{"compound": "(0001)-oriented AlN with three-quarters of a monolayer of fluorine atoms, referenced to the topmost aluminum layer", "system": "surface Al atom (bonded to F and 3 N; 1.7 Å below the adsorbate-free surface's top heavy atom; one of 2 alike) beside reacted InMe3 (split into C2H6In (on Al and F) and CH3 (on Al)), coverage 1.00 per nm²", "method": "HSE06 ΔSCF on r²SCAN+rVV10 geometries", "remark": "its lab check passed, but had no case like this; the slab has an unscreened polarization field; the slab's own field lowers the top's lines by roughly 0.55 eV against the substrate's; its calibration, in a metal, may not carry over; other products may be lower", "Al 2p3/2 binding energy (referenced to the vacuum level of the adsorbate-free surface, calibrated to one measured line) [eV]": 79.55}
{"compound": "Co(acac)3 adsorbed on Si-terminated CoSi2(111) precovered with 4.0 CH3 per nm²", "system": "1.49 nm² cell, acac: acetylacetonate", "method": "RPBE//rev-vdW-DF2", "remark": "the same calculation in rev-vdW-DF2 missed its lab check on clean surfaces", "adsorption energy (negative values indicate binding) [eV]": 0.42}
{"compound": "Pt(111)-(2×2) with 0.25 ML of O in fcc sites", "system": "C atom (in C9H15Pt; bonded to 3 C and Pt) of the adsorbed product of the step Pt(MeCp)Me3 → C9H15Pt* + H* (Pt(MeCp)Me3 dissociates at a C-H bond of the ring's methyl), coverage 0.94 per nm²", "method": "PBEsol ΔSCF on r²SCAN+rVV10 geometries", "remark": "not checked against measurements; the program warned about the relaxation's electronic state; the product may have lower forms", "core-level C 1s binding-energy shift (relative to C bonded to 3 C and Pt in gaseous Pt(MeCp)Me3, after adding the adsorbate-free surface's work function) [eV]": -0.27}
{"compound": "one HF molecule on free-standing monolayer h-BN, 13-atom hole (three rings about one B), 9 rim atoms each with one H", "method": "rev-vdW-DF2 on r²SCAN+rVV10 geometries", "remark": "r2SCAN+rVV10 missed its lab check on the few such cases measured", "physisorption binding energy Eb (negative for a bound state) [eV]": -0.300}
{"compound": "product-side complex on the gas-phase ligand-exchange pathway from BBr3 + Al(CH3)2Cl to BBr2Cl + Al(CH3)2Br", "system": "singlet", "method": "PW6B95-D3(BJ)//ωB97X-D3(BJ)", "remark": "not checked against measurements", "H_rel (298 K, separated reactants as zero) [kJ mol⁻¹]": -44.3}
{"compound": "bare θ-TaN(0001), ending in Ta", "system": "O atom (bonded to 3 Ta of the surface; one of 4 alike) of reacted RuO4 (split into Ru (on Ta) and 4 × O (on Ta)), coverage 1.12 per nm²", "method": "PBEsol ΔSCF on r²SCAN+rVV10 geometries", "remark": "not checked against measurements; the surface is metastable, as it has a lower form; other products may be lower", "O 1s binding energy shift relative to O bonded to Ru in gas-phase RuO4 (work function of the adsorbate-free surface added) [eV]": -3.54}
{"compound": "gaseous WOBr4", "system": "name: tetrabromooxotungsten", "method": "binary-encounter-Bethe (BEB) theory on G0W0 levels//ωB97X-D3(BJ)", "remark": "not checked against measurements", "maximum of the total ionization cross section σ_ion(E) for electron collisions [Å²]": 22.8, "electron energy at the ionization cross section maximum [eV]": 65}
{"compound": "C", "space_group": "Fd-3m", "system": "substitutional Cd impurity (CdC), charge +1, spin 3/2, about Td symmetry, nucleus: Cd with 12 C at 1.92 to 2.58 Å, part of the defect, 1.92 Å from the atom with the most spin", "method": "DD-PBE0 on HSE06 geometries", "remark": "the isotropic part lacks core polarization", "Fermi contact coupling constant of ¹¹¹Cd [MHz]": 395, "axial part (A∥ − a_iso)/2 of the cadmium-111 hyperfine interaction [MHz]": 0.00}
{"compound": "ZnF2(110) with one added ZnF2 unit", "system": "reaction Zn* + 2 F* + Si(CH3)3(OCH3)(g) → ZnF(OCH3)(g) + SiF(CH3)3(g) at the added Zn atom (originally bonded to 5 F), 1.65 nm² cell", "method": "r²SCAN+rVV10", "remark": "this method missed its lab check on which materials etch", "overall reaction energy, normalised to the number of atoms removed [eV]": 2.38}
{"compound": "initially clean Cu(110) with 5.6 S atoms added per nm²", "system": "recoil ejection of S from the surface, kick along the outward normal to the S atom, which has 5 S-Cu bonds to the surface and is outermost, 0.72 nm² cell at 0 K", "method": "r2SCAN", "mean length of its S–Cu bonds with the surface prior to the kick [angstrom]": 2.38, "q(S) of the kicked atom (Bader partitioning, before recoil) [e]": -0.69, "avg. Bader charge (bonded Cu neighbors, pre-kick) [e]": 0.25}
{"compound": "combined attack of HF and H3O⁺ on an In(OH)F(H2O)-NHIn(OH)2(H2O) cluster representing InN with In–N bond rupture in aqueous medium", "system": "3 further explicit waters, etchant at 1 mol/L, its parts already together, a path on which the metal first binds the new group", "method": "PBE0-D3(BJ)/SMD//B3LYP-D4", "remark": "this method missed its lab check; includes the metal's uptake of water; the metal may hold too few waters; forms with a further bridge, which can be much lower, were left out", "Gibbs energy of the second transition state relative to the separated reactants (In-O forms, In-N breaks and H transfer, 25 °C) [kJ/mol]": -20.5, "free energy of the product complex with respect to the isolated reactants at 25 °C [kJ mol⁻¹]": -124.4}
{"compound": "reaction Co(EtCp)2(g) + 14 NH3(g) → Co(s) + 14 HCN(g) + 23 H2(g)", "method": "optB88-vdW//rev-vdW-DF2", "remark": "this method missed its lab check, putting depositions too far uphill", "electronic energy change of the reaction, ΔE [eV]": 28.87, "ΔrG at 200 °C, pi = 1 bar for every gas [eV]": 9.50, "ΔrG at 300 °C, pi = 1 bar for every gas [eV]": 6.57, "ΔrG at 400 °C, pi = 1 bar for every gas [eV]": 3.59}
{"compound": "uncoated rutile-phase SnO2(110)", "system": "ordered monolayer of the sulfonic acid C6H6O3S (R-SO3H → RSO3* + H*, R = phenyl, H* on a surface anion)", "method": "BEEF-vdW on rev-vdW-DF2 geometries", "remark": "this kind of calculation missed its lab check; sensitive to the slab's thickness; at one density or more, not every molecule is bonded to the surface", "most stable coverage by energy per molecule (among 2.33, 3.11 and 4.66) [molecules/nm²]": 2.33}
{"compound": "β-CSi", "system": "W substitutional on Si (WSi), 3C polytype, charge +1, spin 1/2, about D2d symmetry, nucleus: C with 4 Si at 1.88 to 1.89 Å, 3.63 Å from the atom with the most spin, mean of 4 alike", "method": "r²SCAN on HSE06 geometries", "local spin population from Voronoi analysis [electrons]": 0.000}
{"compound": "CuAl2", "space_group": "I4/mcm", "system": "randomly placed Co atoms on Cu sites, 2.9 per 100 lattice sites, or 9% of the Cu sites, atoms at rest, averaged over directions", "method": "r²SCAN + Kubo-Greenwood on PBEsol geometries", "electrical resistivity in the T → 0 limit [micro-ohm cm]": 8.2, "residual resistivity per unit defect concentration [μΩ cm per % of sites]": 2.9}
{"compound": "Si(111), with one H on each top Si atom", "system": "etch step (*Si)GeF3 → *SiF + GeF2(g) (GeF2 leaving), 1.15 nm² cell", "method": "HSE06-D3(BJ)//r²SCAN+rVV10 with a CCSD(T) cluster correction", "remark": "r2SCAN+rVV10 missed its lab check on barriers", "reaction barrier [eV]": 1.35}